Calculated properties

cubic NbN(100) on a tetragonal Cu2CdSnTe4(001) substrate | r2SCAN+rVV10 | shortest film–substrate distance: 1.97 Å | interfacial dipole energy: -1.26 eV
Fm-3m HfN(100) on I4/mmm SnF4(001) | r2SCAN+rVV10 | shortest film–substrate distance: 1.92 Å | interfacial dipole energy: -4.72 eV
tetragonal Sn(100) on an orthorhombic AlInN2(100) [wurtzite (11-20)] substrate | r2SCAN+rVV10 | shortest film–substrate distance: 2.19 Å | interfacial dipole energy: 0.615 eV
hexagonal Ti2AlN(0001) on a monoclinic ZnAs2(010) substrate | r2SCAN+rVV10 | shortest film–substrate distance: 2.43 Å | interfacial dipole energy: 0.0124 eV
tetragonal Hf5Te4(110) on a tetragonal CaHI(001) substrate | r2SCAN+rVV10 | shortest film–substrate distance: 3.52 Å | interfacial dipole energy: 0.314 eV
cubic VN(100) on a tetragonal BaWO4(001) substrate | r2SCAN+rVV10 | shortest film–substrate distance: 2.44 Å | interfacial dipole energy: 0.580 eV
cubic ErAs(100) on a cubic CdSe(100) substrate, coincidence cell 2 | r2SCAN+rVV10 | shortest film–substrate distance: 2.66 Å | interfacial dipole energy: -0.335 eV
Fm-3m Ag(100) on Pa-3 RuS2(100) | r2SCAN+rVV10 | shortest film–substrate distance: 2.55 Å | interfacial dipole energy: -0.322 eV
tetragonal MoSi2(110) on a rhombohedral MgTiO3(0001) substrate | r2SCAN+rVV10 | shortest film–substrate distance: 2.66 Å | interfacial dipole energy: 0.853 eV
I41md NbP(101) on I41/amd HfSiO4(100) | r2SCAN+rVV10 | shortest film–substrate distance: 2.10 Å | interfacial dipole energy: 0.147 eV
I41/amd YSi2(001) on P4/nmm LaCuOS(001) | r2SCAN+rVV10 | shortest film–substrate distance: 2.33 Å | interfacial dipole energy: 0.135 eV
orthorhombic TaB(111) on a rhombohedral GaGeTe(0001) substrate | r2SCAN+rVV10 | shortest film–substrate distance: 2.80 Å | interfacial dipole energy: 0.375 eV
rhombohedral NaNO3(10-11) on a trigonal GeO2(10-10) substrate | r2SCAN+rVV10 | shortest film–substrate distance: 1.88 Å
Fm-3m ScAs(100) on Fm-3m HgF2(110), fit 2 | r2SCAN+rVV10 | shortest film–substrate distance: 2.01 Å | interfacial dipole energy: -1.24 eV
cubic Ta(110) on a rhombohedral LaAlO3(10-14) substrate | r2SCAN+rVV10 | shortest film–substrate distance: 1.98 Å | interfacial dipole energy: 1.89 eV
cubic C(111) on a rhombohedral TeO3(0001) substrate, coincidence cell 2 | r2SCAN+rVV10 | shortest film–substrate distance: 1.37 Å
Pm-3m SrMg(110) on C2/m AlWO4(20-1) | r2SCAN+rVV10 | shortest film–substrate distance: 2.00 Å | interfacial dipole energy: -2.68 eV
Fm-3m TiN(100) on P-3m1 CaMg2As2(0001) | r2SCAN+rVV10 | shortest film–substrate distance: 2.17 Å | interfacial dipole energy: -0.0944 eV
hexagonal Zn(0001) on a rhombohedral Sr3P2O8(0001) substrate | r2SCAN+rVV10 | shortest film–substrate distance: 2.41 Å | interfacial dipole energy: 2.29 eV
cubic TaC(100) on a cubic Lu2O3(100) substrate | r2SCAN+rVV10 | shortest film–substrate distance: 1.91 Å | interfacial dipole energy: -0.186 eV
cubic NbN(100) on a cubic Rb2Te(111) substrate | r2SCAN+rVV10 | shortest film–substrate distance: 3.13 Å | interfacial dipole energy: 1.61 eV
tetragonal MoSi2(101) on a monoclinic SrBi2O4(100) substrate | r2SCAN+rVV10 | shortest film–substrate distance: 1.70 Å | interfacial dipole energy: 2.35 eV
hexagonal Ti3Al(0001) on an orthorhombic Si2N2O(010) substrate | r2SCAN+rVV10 | shortest film–substrate distance: 2.03 Å | interfacial dipole energy: -0.134 eV
cubic Sc3InN(110) on a rhombohedral RbDyO2(10-14) substrate | r2SCAN+rVV10 | shortest film–substrate distance: 2.02 Å | interfacial dipole energy: 2.47 eV